Calculated properties

(10$\bar{1}$0) SnGe surface in P6$_3$mc, slab thickness 3.7 Å, H-passivated by r2SCAN -> ionization potential (IP) 4.95 eV
HfSnZr$_2$O$_8$, freestanding sheet by r2SCAN -> ionization potential (IP) 8.34 eV